Calculated properties

interstitial O in amorphous In-Ga-O with an In/Ga atomic ratio of 1/1, at a site where it rests at charge 0 as a peroxide ion, with O bonded to In at 2.19 Å, In at 2.24 Å, Ga at 2.33 Å, and O bonded to Ga at 1.87 Å, In at 2.36 Å | HSE06 hybrid DFT (remark: a learned potential made the glass; not checked against measurements, and a related check on crystals missed; one site in one model) | E(-2/0) - E_VBM: 1.69 eV
gaseous HfF(NMe2)⁻, doublet, anion of: (dimethylamido)fluorohafnium | ωB97X-D3(BJ) | vibrational zero-point energy: 2.229 eV
zinc-blende indium(III) phosphide (F4̄3m, No. 216), As_In, charge +2, atom: P with 1 As at 2.37 Å and 3 In at 2.65 Å, 2.4 Å from the defect | PBEsol ΔSCF on r2SCAN geometries (remark: such values missed their lab check, which had only other elements; one k-point can split like atoms by about 0.3 eV; less sure, as charge may have moved towards the hole) | P 2p XPS chemical shift relative to the defect-free host: 1.10 eV
amorphous InGaZnO4 (cooled at 270 K/ps), O atom (bonded to 2 In and 2 Ga; to 1 In and 2 Ga without the defect; 3.32 Å from the defect) at interstitial H (charge -1; as a hydroxyl; nearest metals Ga at 2.6 Å, Zn at 2.6 Å, Ga at 2.7 Å, Zn at 2.7 Å and In at 3.0 Å) | r2SCAN meta-GGA (remark: such values missed their lab check; a learned potential made the glass; it may ionize in a larger cell; metals trap two of the electrons, and in HSE06 such forms are almost never as stable as charge +1; includes a lasting rearrangement of the glass) | ¹⁷O quadrupolar coupling constant C_Q: 2.32 MHz | electric field gradient asymmetry parameter: 0.20
α-aluminium oxide (R3̄c, No. 167), Va_O-Hᵢ, charge -3, atom: Al with 1 H at 1.66 Å, 3 O at 2.00 to 2.59 Å and 4 Al at 2.50 to 2.59 Å, 1.1 Å from the defect | PBEsol ΔSCF on r2SCAN geometries (remark: such values missed their lab check, which had only other elements) | Al 2p XPS chemical shift relative to the defect-free host: -3.77 eV
beta-trisilicon tetranitride (P6₃/m, No. 176), N_Si, charge 0, C1 symmetry, local vibrational mode: the highest of 3 found about its light atoms, mostly of atoms other than the defect's N, in a phonon gap | PBEsol at r2SCAN's lattice (remark: its lab check passed, but had no case like this; further local modes may be missing) | harmonic vibrational frequency: 832 cm-1
NiAl(110) with 6.5 Cl per nm² on its terrace, etch step *NiCl + *Cl → NiCl2(g) (the Ni is an adatom, and takes Cl from the terrace), 0.92 nm² cell | transition-state theory on rev-vdW-DF2//r2SCAN+rVV10 (remark: not checked against measurements; the products lie above the transition state) | log10 of the rate coefficient for barrier crossing in s⁻¹ at 25 °C: 9.5 | log10 of the rate coefficient for barrier crossing in s⁻¹ at 250 °C: 10.8 | log10 of the rate coefficient for barrier crossing in s⁻¹ at 600 °C: 11.5
hydroxylated m-ZrO₂(1̄11) slab carrying 4.5 bridging OH per nm², reaction O-H* + MoO2Cl2 → O-MoO2Cl* + HCl at a full inhibitor layer of trimethoxy(propyl)silane (bound by Si(nPr)(OMe)3 + H* → SiC5H13O2* + CH4O; 2.3 per nm²), 1.33 nm² cell, gas at 10 Pa | transition-state theory on optB88-vdW//r2SCAN+rVV10 (remark: not checked against measurements; no saddle was found; the products lie above the transition state; with estimated vibrations) | lg of the reactive collision probability at the surface at 400 °C: -10.2
amorphous In-Ga-Zn-O (In:Ga:Zn = 1:1:2), In atom (with a share of the trapped electrons; neighbours O at 2.12, 2.20, 2.26, 2.28 and 2.32 Å; nearest metal Ga at 2.93 Å; 3.22 Å from the defect) at interstitial H (charge -1; as a hydroxyl; nearest metals Zn at 2.3 Å, In at 2.5 Å, In at 2.8 Å, Zn at 2.8 Å and Ga at 3.1 Å) | HSE06 on r2SCAN geometries (remark: such values missed their lab check, which had only other elements; a learned potential made the glass; it may ionize in a larger cell; metals trap two of the electrons, and in HSE06 such forms are almost never as stable as charge +1; includes a lasting rearrangement of the glass) | nuclear quadrupole interaction constant C_Q(¹¹⁵In): 106 MHz | electric field gradient asymmetry parameter: 0.41
substitutional tungsten (W_In) with additional hydrogen near the a-HfO₂/a-In₃GaZn₂O₈ heterointerface, 1.3 Å into the amorphous In3GaZn2O8 from interface 1 | HISS (remark: one site in one model; includes a wider rearrangement of the stack; its depth differs with its charge; not checked against measurements) | dissociation energy for release of a free H atom, defect charge q = +3 in both initial and final states: 2.90 eV | hydrogen binding energy (positive when bound, relative to the free atom) for EF at the top of the valence band of amorphous In₃GaZn₂O₈: 5.62 eV | dissociation energy for release of a free H atom, EF at midgap of a-In₃GaZn₂O₈: 4.03 eV | Eb(H) at EF = EC of a-In₃GaZn₂O₈ (vs. free H atom, Eb > 0 means bound): 2.48 eV
amorphous indium gallium oxide with an atomic In:Ga ratio of 1:5, Ga atom (bonded to 4 O at 1.82 to 1.91 Å), defect-free, quenched sample 2 | LAK on r2SCAN geometries (remark: such values missed their lab check; a learned potential made the glass) | ⁷¹Ga quadrupole coupling C_Q (eQV_zz/h): 13.2 MHz
bare MgO(100), reaction Mg* + Hacnac(g) → Mg(acnac)* + H* (on O) (acnac = 4-iminopent-2-en-2-olate) at a top Mg atom (originally bonded to 5 O), 1.41 nm² cell | rev-vdW-DF2//r2SCAN+rVV10 (remark: not checked against measurements) | ligand-uptake reaction energy: -0.72 eV
the gas-phase dissociation ZrCp2Cl2⁻ → ZrCp2Cl⁻ + Cl | ωB97M-V//ωB97X-D3(BJ) (remark: not checked against measurements; a ground state's spin is unsure) | E_diss at 0 K: 4.86 eV
4H-carborundum, Agᵢ, net spin 1 μB at charge 0 and 0 μB at charge -1, in a metastable form at charge 0 | r2SCAN meta-GGA (remark: one charge is never the lowest (negative U); from an extrapolated curve; such barriers missed their lab check, and real ones can be far lower) | classical hole-capture energy barrier from the crossing of the configuration-coordinate curves, initial charge -1: 1.31 eV
HfSi (Pnma), off-center Cl on Si's site | RPBE + defect scattering theory (remark: not checked against measurements; only the initial slope, as a whole at.% may add far less; spin-orbit coupling would change it) | orientationally averaged specific residual resistivity (dilute limit): 35.7 μΩ cm per at.%
clean amorphous HfO₂, reaction [C6H7N]* + MoCl5 → [C6H7N]·MoCl5 at a full inhibitor layer of aniline (bound by aniline → C6H6N* + H*; 1.7 per nm²), 1.19 nm² cell | r2SCAN+rVV10 (remark: one patch of a glass that a learned potential made) | Bader charge on the reacting Hf atom in the transition state: 2.65 e | Bader charge on the reacting N atom in the transition state: -1.26 e | Bader charge on the reacting Mo atom in the transition state: 1.97 e
titanium adatom on a single layer of GaSe in vacuum, with no substrate | rev-vdW-DF2 (remark: such values missed their lab check) | E(+1/+2) - E_VBM: -0.48 eV | E_CBM - E(+1/+2): 2.34 eV | (+2/+1) transition level referenced to vacuum: -6.50 eV
gas-phase negative ion formation via e⁻ + TiCl₃(NH₃) → TiCl₂(NH₃) + Cl⁻ | r2SCAN-D4//ωB97X-D3(BJ) (remark: not checked against measurements) | thermochemical threshold Eth(0 K): 1.03 eV
amorphous SiO2 with 4.1 OH per nm², reaction O-[C5H15N2Si]* + Ru(EtCp)2 → O-Ru(EtCp)* + [C5H15N2Si]EtCp (Ru(EtCp)2 = bis(ethylcyclopentadienyl)ruthenium) at a full inhibitor layer of tris(dimethylamino)(methyl)silane (bound by SiMe(NMe2)3 + H* → SiC5H15N2* + C2H7N; 1.4 per nm²), less one molecule per cell,, 1.45 nm² cell, gas at 10 Pa | transition-state theory on ωB97M-V//r2SCAN+rVV10 (remark: not checked against measurements; from a constrained structure, not a true saddle; one patch of a glass that a learned potential made; the slab has a lower form; with estimated vibrations) | base-10 logarithm of the unimolecular rate constant from the adsorbed state in s⁻¹ at 250 °C: -39.1
Sr₂TiO₄ member of the Ruddlesden-Popper homologous series, (001) film at -1% biaxial strain, space group I4/mmm | G0W0@PBEsol on r2SCAN+rVV10 geometries (remark: not checked against measurements) | calculated electronic band gap: 4.29 eV
Ce-doped tetragonal Hf₀.₅Zr₀.₅O₂ (P42/nmc) with 12.5% of the cation sites substituted, clamped to the polar phase's (111) plane at +2% biaxial strain, in its own lowest orientation, one quasi-random Hf14Zr14Ce4O64 cell | r2SCAN meta-GGA (remark: not checked against measurements; the tetragonal cell is distorted, and is tetragonal only on average) | tr(ε∞)/3: 5.14
reaction HCl* → Cl* + H* on Si-terminated tetragonal MoSi2(112) precovered with 4.8 Si per nm², 1.24 nm² cell | RPBE//rev-vdW-DF2 | ETS − EIS, with the adsorbed reactant as initial state: 0.07 eV | transition-state level on the energy profile, with the gas-phase reactant as zero: 0.15 eV | transition-state energy relative to that on the clean surface, both referenced to the gas phase: -0.14 eV
ScAl7N8 (Cm), Na on Al's site, an ordered alloy, on the 2a site with 4 N neighbours at a mean 1.91 Å, in the growth that favours it most, with chemical potentials relative to the elements of 0 eV for Na and -2.23 eV for Al | r2SCAN with HSE06 band edges (remark: a lower state may be missing; the host itself is unstable; the chemical potentials are unsure; not converged with the cell's size; not checked against measurements) | formation energy (charge -2, Fermi level at VBM): 8.13 eV | defect formation energy at mid-gap: 2.78 eV
2H-MoS2 (P63/mmc) with V on 12.5% of the Mo sites (2.3×10²¹ cm⁻³), bulk layered crystal, periodic array of neutral dopants, at the undoped r2SCAN+rVV10 lattice, no spin-orbit coupling | TASK on r2SCAN+rVV10 geometries (remark: the same calculation in HSE06 missed its lab check; the band edge that is followed isn't the host's outermost in this method) | calculated change in Eg with doping (host-like valence edge to host-like conduction edge): -0.172 eV
SiCl3N(CH3)2 adsorbed on Si-terminated CoSi2(111) | rev-vdW-DF2 (remark: this method missed its lab check) | adsorption energy E_ads (negative = bound): -0.64 eV | formation energy with gas-phase CH₄, NH₃, SiH₄, HCl and H₂ molecules as reference: -1.73 eV
a 4-layer stack of MoS2 in AbA BcB CbC AcA stacking, sites lettered from the bottom, anions in capitals | rev-vdW-DF2 with spin-orbit coupling (remark: not checked against measurements) | energy of the valence band top at the Gamma point measured from the vacuum level above: -5.503 eV | share of the VBM partial charge density in layer 1 from the bottom: 9 % | share of the VBM partial charge density in layer 2 from the bottom: 41 % | share of the VBM partial charge density in layer 3 from the bottom: 41 % | share of the VBM partial charge density in layer 4 from the bottom: 9 % | CBM at 0.53 of Γ→K vs. vacuum (top surface): -4.524 eV
Mg₂Tl (P6̄2m, No. 189), r2SCAN structure | LAK + Boltzmann transport with a constant mean free path (remark: the same calculation in r2SCAN missed its lab check; a component's sign depends on the scattering that is assumed) | low-field Hall coefficient R0 for H ∥ a at T = 295 K: 1.81 ×10⁻¹⁰ m³/C | low-field ordinary RH (295 K, H ∥ c): -0.236 ×10⁻¹⁰ m³/C | low-field ordinary Hall constant at 295 K, averaged over field directions (positive if hole-like): 1.13 ×10⁻¹⁰ m³/C
single Ni atom on freestanding monolayer 1H-MoSe₂ with a V_Mo defect, where it lands | r2SCAN+rVV10 (remark: this method missed its lab check) | perpendicular distance from the mid-plane of the sheet: 0.24 angstrom
clean TiN(100) surface, tricarbonyl(2,3-dimethylbutadiene)ruthenium adsorbed on a full inhibitor layer of butanal (bound by butanal → C4H7O* + ½ H2; 5.6 per nm²), less one molecule per cell,, 1.78 nm² cell | transition-state theory on r2SCAN+rVV10 (remark: not checked against measurements; its electronic state is in doubt; with estimated vibrations) | log10 of the molecular desorption rate constant in s⁻¹ at 150 °C: 12.3
clean GaN (101̄0), neutral Zn atom on Ga's site, 1.32 nm² cell | rev-vdW-DF2//r2SCAN+rVV10 (remark: r2SCAN+rVV10 missed its lab check; a carrier lies partly on the slab's underside) | surface segregation energy referenced to layer 6, negative if favored: -0.86 eV | segregation energy from the sixth atomic layer to the second atomic layer, negative if favourable: 0.06 eV | ΔE_seg from layer 6 to layer 3, negative when the atom prefers layer 3: -0.29 eV | segregation energy from the sixth to the fourth atomic layer, negative if favourable: -0.03 eV
Mo(C₆H₆)* on CN-precovered Mo(110), 4.5 CN nm⁻², 1.12 nm² cell | RPBE//rev-vdW-DF2 (remark: the same calculation in rev-vdW-DF2 missed its lab check on clean surfaces; the layer rearranges into a higher form than its reference, and a lower one may exist; it binds differently on the clean surface) | adsorption energy relative to that on the clean surface (positive = destabilized): -0.77 eV
gas-phase dissociative ionization e⁻ + Si2Me6 → SiMe2(SiMe3) + CH3⁺ + 2 e⁻ | PBE0-D3(BJ)//ωB97X-D3(BJ) (remark: not checked against measurements) | thermochemical threshold Eth(0 K): 13.59 eV